Computed values

With DFT (PBEsol), we obtain for Ni2Nb2Si3Ge (No. 99) a volume of 13.4 Å³ per atom. With HSE06 hybrid DFT, we obtain for La2Ir4GaSn3 (P-4m2) an energy of formation of -0.74 eV per atom. Calculations on RbNaLiNiO2 (No. 119) with HSE06 hybrid DFT yield a largest spin moment on one atom of 0.809 μB. With SOGGA, we obtain for Zr4N4BrClI2 (No. 40) a mean electron mass of 0.42 electron masses. With PBEsol+D3(BJ), we obtain for Ca6Cd2N (No. 225) ((111) biaxial strain, ε = +0.5%) a density of states within about 0.2 eV of the Fermi level of 0.833 states/eV per atom. Calculations on CaBe2Ge2-type UCo2P2 with LDA+SOC yield a net moment of 0.20 μB per atom. Calculations on fcc gold (under uniaxial strain of +1.2% in the [110] direction) with DFT (PBEsol) yield a density of states within about 0.2 eV of the Fermi level of 0.283 states/eV per atom and a mean Fermi velocity of 13.43 10⁵ m/s. With r2SCAN meta-GGA, we obtain for Cd5ZnSe3Te3 (No. 156) a mean electron mass of 0.10 electron masses. With DFT (PBEsol), we obtain for LiIn2GaI4 (No. 10) a mean distance from the Li site to its 6 nearest neighbours of 3.066 Å. With PET-MAD-S 1.6 (machine-learned potential), we obtain for CuAgAl2Te4 (No. 40) a bulk modulus of 47 GPa. With r2SCAN meta-GGA, we obtain for In2Al4As3P3 (No. 156) a hole mass (harmonic mean over directions) of 0.296 m_e, a shear modulus (Hill average) of 41.41 GPa, a Young's modulus (Hill average) of 105.0 GPa, an elastic constant C11 of 138.2 GPa and an elastic constant C12 of 47.64 GPa. With SevenNet-0 (machine-learned potential), we obtain for Cs4Ta3NbO12 (No. 229) a bulk modulus of 175 GPa. Calculations on Cu2Sb-type manganese aluminum germanide (No. 129) (ε = +1% along [100], all other strain components zero) with HSE06 hybrid DFT (remark: doubtful) yield an energy relative to the unstrained cell of 0.676 meV/atom and a uniaxial stress, positive in tension of 1.179 GPa. With HSE06 hybrid DFT, we obtain for NaBaVF6 (No. 149) ((0001) biaxial strain, ε = +1%) a strain normal to the (0001) plane of -1.198 %. Calculations on V3Mn2ReCo3Pt3 (P-1) (-0.75% biaxial strain in the (100) plane) with r2SCAN meta-GGA (remark: doubtful) yield a volume of 13.3 Å³ per atom. With vdW-DF-cx, we obtain for LiFeI4 (No. 10) (opposite spins on successive (010) layers) a net moment of 0.00 μB per atom.